First-principles data

Task: estimate the rev-vdW-DF2//r2SCAN+rVV10 result for the ligand transfer F* + BBr3 → Br* + BFBr2, which hands Br to a top Al atom (originally bonded to 5 F) on α-AlF3(01-12), 5c site (1.92 nm² cell) (remark: not checked against measurements).
Answer: reactant adsorption energy before reaction (negative means binding) -0.84 eV and reaction energy before product desorption, relative to the separated reactants -1.03 eV

Task: estimate the r2SCAN+rVV10 result for a surface Mo atom (bonded to 10 Mo, and to Ti and Cl of the adsorbate; level with the adsorbate-free surface's top heavy atom; one of 3 alike) beside the adsorbed product of the step TiCl4 → TiCl3* + Cl* on adsorbate-free Mo(110) (coverage 0.89 per nm²) (remark: the product may have lower forms).
Answer: smallest bond length d(Mo–Mo) 2.63 Å, maximum Mo–Mo bond length 3.20 Å, molybdenum–titanium bond distance to the adsorbate 2.59 Å and molybdenum–chlorine bond distance to the adsorbate 2.61 Å

Q: What does LDA give for Pca2_1 Hf0.5Zr0.5O2:(Y,Ga) with 3.12% Y and 3.12% Ga on the cation sublattice and 1.56% charge-compensating V_O on the O sublattice (stress-free, one quasi-random Hf15Zr15YGaO63 cell, single domain, axis 1 the long one and 3 along the polarization as counted from fluorite) (remark: not checked against measurements)?
A: The piezoelectric tensor component d33 is -2.4 pm/V, the piezoelectric tensor component d31 is 0.4 pm/V, the piezoelectric tensor component d32 is -2.6 pm/V, the piezoelectric tensor component d15 is -0.3 pm/V, the piezoelectric tensor component d24 is 11.3 pm/V and the d33,f (clamped film, along c) is -3.26 pm/V.

Task: estimate the LDA + Landauer transport result for Mn at the Σ11 (113)[1-10] STGB in fcc Cu (substituting for Cu, 1.18 solute atoms per nm²) (remark: the same calculation in r2SCAN missed its lab check on pure metals' clean boundaries; what a magnetic solute adds depends strongly on the functional; may not be converged).
Answer: solute-induced increase in specific grain boundary resistance 0.0607 fΩ m², resistance-area product 0.124 fΩ m², R̄ 12.4 % and Landauer G/A 0.9962 ×10¹⁵ S/m²

Q: What does ωB97M-V with measured sublimation enthalpies and rev-vdW-DF2's formation energy of the solid give for the reaction 5 Mo((CH3)3CN)2(N(CH3)2)2(g) + 3 SiCl4(g) → Mo5Si3(s) + 10 CH3C(CH2)CH3(g) + 10 CH3NCH2(g) + 4 H2(g) + 5 N2(g) + 12 HCl(g) (remark: this method missed its lab check)?
A: The ΔH_rxn(298 K) is 14.43 eV.

Q: What does r2SCAN give for a Li atom occupying a Hf lattice site in baddeleyite-type hafnium dioxide (charge -3)?
A: The Bader effective charge of an individual O atom at a distance of 1.9 Å from the defect center is -1.27 e, the Bader effective charge of an individual O atom at a distance of 2.0 Å from the defect center is -1.27 e, the Bader effective charge of an individual O atom at a distance of 2.2 Å from the defect center is -1.27 e, the Bader effective charge of an individual O atom at a distance of 2.3 Å from the defect center is -1.32 e, the Bader effective charge of an individual O atom at a distance of 2.4 Å from the defect center is -1.31 e and the Bader effective charge of an individual O atom at a distance of 2.5 Å from the defect center is -1.33 e.

Q: What does RPBE on rescaled r2SCAN geometries give for interstitial F in IrAl (Pm-3m) (under 1 bar each of HF and H2, if no compound forms) (remark: not checked against measurements; the real crystal is probably full of vacancies, unlike this ideal one)?
A: The log₁₀ solubility of F (F/host atomic ratio) at 100 °C is -68.0, the log₁₀ solubility of F (F/host atomic ratio) at 400 °C is -39.5 and the log₁₀ solubility of F (F/host atomic ratio) at 800 °C is -26.2.

Task: estimate the PBEsol ΔSCF on r2SCAN+rVV10 geometries result for a surface O atom (bonded to 2 Ta, and to Hf of the adsorbate; 1.9 Å below the adsorbate-free surface's top heavy atom) beside the adsorbed product of the step O-HfCl3* + H2O → O-HfCl2(OH)* + HCl (earlier: HfCl4 binds at O-H and loses Cl as HCl) on amorphous Ta2O5 with 4.7 OH per nm² (coverage 0.79 per nm²) (remark: its lab check passed, but had no case like this; one small patch, and a learned potential made the glass; the surface is metastable, as it has a lower form; the product may have lower forms).
Answer: EB(O 1s) (adsorbate-free surface E_vac = 0, calibrated to one experimental line) 535.38 eV and O 1s chemical shift referenced to the substrate's own O 1s line 0.04 eV

Task: estimate the a collision-limit estimate on r2SCAN-D4//PBE0-D3(BJ) result for the gas-phase reaction Pt(nacnac)2 → Pt(nacnac) + nacnac (nacnac: N,N'-dimethyl-2,4-pentanediiminato) (remark: not checked against measurements).
Answer: upper bound on log10(k∞/s⁻¹) at 200 °C -20.2, upper bound on log10(k∞/s⁻¹) at 300 °C -12.5 and upper bound on log10(k∞/s⁻¹) at 400 °C -7.2

Q: What does PBEsol give for α-Ta5Si3 (I4/mcm) (r2SCAN structure)?
A: The ballistic conductance per unit area across the (001) plane is 0.455 ×10¹⁵ S/m², the ballistic conductance per unit area across the (100) plane is 0.417 ×10¹⁵ S/m², the ballistic conductance per unit area across the (110) plane is 0.424 ×10¹⁵ S/m², the ballistic conductance per unit area across the (101) plane is 0.432 ×10¹⁵ S/m² and the ballistic conductance per unit area across the (111) plane is 0.434 ×10¹⁵ S/m².

Task: estimate the optB88-vdW//rev-vdW-DF2 result for the surface reaction BH(ads) → B(ads) + H(ads) on Ru(0001) (remark: not checked against measurements).
Answer: reaction energy at infinite separation of the adsorbed species 0.00 eV

Task: estimate the ωB97M-V//ωB97X-D3(BJ) result for gaseous As(tBu) (name: (tert-butyl)arsenic).
Answer: As 4p character of the vertically ionized orbital 95 % and RMS radius of the orbital vacated by vertical ionization 1.6 Å

Task: estimate the CCSD(T)//PBE0-D3(BJ) result for the gas-phase reaction TeH(tBu) → TeH + tBu (remark: spin-orbit coupling is treated only roughly).
Answer: DH_298 (bond dissociation enthalpy) 207.0 kJ/mol

Q: What does HSE06 on r2SCAN geometries give for an O atom (neighbours Ga at 1.88 Å (which has 4 O), Ga at 1.94 Å (4 O), In at 2.16 Å (5 O), Zn at 2.29 Å (4 O); 2.33 Å from the defect) at an O vacancy (charge +2; the missing O was bonded to 2 Ga and 1 Zn; nearest metals Zn at 2.2 Å, Ga at 2.3 Å, Ga at 2.3 Å, Ga at 3.0 Å and Ga at 3.2 Å) in a-In–Ga–Zn–O with cation ratio In:Ga:Zn = 1:2:1 (remark: such values missed their lab check; a learned potential made the glass)?
A: The C_Q (e²qQ/h) of ¹⁷O is -3.76 MHz and the quadrupolar asymmetry is 0.53.

Task: estimate the a collision-limit estimate on ωB97M-V//PBE0-D3(BJ) result for the gas-phase reaction ReBr(CO)5 → ReBr(CO)4 + CO (remark: not checked against measurements).
Answer: upper bound on log10(k∞/s⁻¹) at 200 °C 4.4, upper bound on log10(k∞/s⁻¹) at 300 °C 6.8 and upper bound on log10(k∞/s⁻¹) at 400 °C 8.5

Task: estimate the ωB97M-V/C-PCM//B3LYP-D4 result for the aqueous cleavage of the Si-N bond of SiF3-NHSiH3 (a cluster model of silicon nitride) by NH2OH (by its O) (3 further explicit waters, etchant at 1 mol/L, associative path) (remark: this method missed its lab check; no saddle was found, so a constrained structure stands in for it).
Answer: ΔG_TS1 relative to the sum of the isolated reactants (Si–O bond making, T = 25 °C) 37.0 kJ/mol

Q: What does r2SCAN+rVV10 give for the reaction B-O + NH3 → B-NH2 + H-O of one molecule with one B-O bond in B- and P-doped silica glass with B:P:Si = 3:2:14 (simulated as Si28B6P4O75) (at one 1.37 Å bond picked for a low transition state, with the attacked B bonded to 3 O, and the leaving O to 1 B and 1 Si at an angle of 144° to the bond) (remark: the glass is a bond-switching model)?
A: The calculated supercell bandgap at the Γ point prior to insertion of the molecule is 5.71 eV, the calculated Γ–Γ gap of the periodic cell at the reactant-complex geometry is 5.66 eV and the calculated Γ-point electronic gap of the cell in the reaction's final state is 5.70 eV.

Task: estimate the r2SCAN+rVV10 result for (dimethylamino)dimethyl(3,3,3-trifluoropropyl)silane adsorbed on a-Al2O3 (7.2 OH/nm²) (1.11 nm² cell) (remark: one patch of a glass that a learned potential made; the slab has a lower form).
Answer: minimum interatomic distance between N of the adsorbed molecule and Al of the substrate surface 2.13 Å, max. Δd/d0 of the molecule's Si-N bonds on adsorption 6 % and adsorbate net charge from Bader analysis 0.00 e

Q: What does B3LYP-D4/C-PCM with no outer waters give for [Ni(C4H13N3)(H2O)3]²⁺ in aqueous solution (octahedral, triplet, ligand bound by 3 amine N; ligand, in any protonation state: diethylenetriamine)?
A: The maximum harmonic frequency ω_max is 3828 1/cm.

Task: estimate the HSE06 on r2SCAN geometries result for InGaZnO4 (space group R3m) doped with 3.1×10²¹ cm⁻³ Ta on 25% of the Zn sites (crystal with Ga and Zn in separate layers, periodic array of neutral dopants, at the undoped r2SCAN lattice, site symmetry m, no spin-orbit coupling) (remark: not checked against measurements; another form is close in energy, and other methods may prefer it).
Answer: CBM shift upon doping, with host-core alignment -0.617 eV, retained spectral weight at the conduction band minimum (CBM) 97 %, CBM weight on Ta 2.3 % and conduction band edge spin splitting (minority minus majority) 0.095 eV

Task: estimate the RPBE + defect scattering theory result for Ar on Si's site in CoSi2 (Fm-3m) (remark: not checked against measurements).
Answer: residual resistivity per atomic percent in the dilute limit 16.5 μΩ cm per at.%

Task: estimate the HSE06 result for a pair made of a N atom occupying a C lattice site and a H interstitial in 4H-carborundum (4H polytype, charge +1, spin 1/2, on the quasi-cubic site of C, about Cs symmetry, nucleus: Si with 4 C at 1.88 to 1.90 Å, 3.94 Å from the atom with the most spin, mean of 2 alike) (remark: this charge is never the stable one).
Answer: net unpaired spin inside the atomic Voronoi polyhedron 0.021 electrons, integrated s spin density inside the atomic PAW sphere 0.004 electrons, l = 1 component of the spin population in the atom's PAW sphere 0.011 electrons and Nd↑ − Nd↓ in the atom's PAW sphere 0.002 electrons

Task: estimate the harmonic transition-state theory on r2SCAN+rVV10//rev-vdW-DF2 result for the reaction H2O* → OH* + H* on Al-terminated RuAl(100) precovered with 20.5 O per nm² (1.07 nm² cell) (remark: the same calculation in rev-vdW-DF2 missed its lab check on clean surfaces' barriers; the surface itself rearranges; the layer has a lower arrangement that the search missed; the barrier may be too high, as the path starts above the reactants' lowest state; the layer rearranges into a higher form than its reference, and a lower one may exist; may include a further rebuilding of the surface).
Answer: log₁₀ of the forward rate constant kf (s⁻¹) at 200 °C -9.0, log₁₀ of the forward rate constant kf (s⁻¹) at 300 °C -5.1 and log₁₀ of the forward rate constant kf (s⁻¹) at 400 °C -2.4

Q: What does LAK on r2SCAN geometries give for a Ga atom (neighbours O at 1.81, 1.85 and 1.89 Å; H at 1.60 Å; nearest metal Ga at 3.18 Å; 1.6 Å from the defect) at an O vacancy holding two H (charge +2; as one H on metal and a hydroxyl; the missing O was bonded to 1 In, 1 Ga and 1 Zn; nearest metals Ga at 1.8 Å, In at 2.4 Å, Zn at 2.5 Å, Zn at 3.0 Å and Ga at 3.6 Å) in amorphous InGaZnO4 (remark: such values missed their lab check; a learned potential made the glass)?
A: The C_Q(⁷¹Ga) is 12.9 MHz and the quadrupolar asymmetry is 0.52.